| Crystal | Space group | Method | Formation energy [eV per atom] |
|---|---|---|---|
| Ge1 Si7 Ta2 W2 | #8 | r²SCAN | -0.30 |
| Al1 Cd1 Si2 Sr1 | #156 | PET-OMat-S (machine-learned potential) | -0.12 |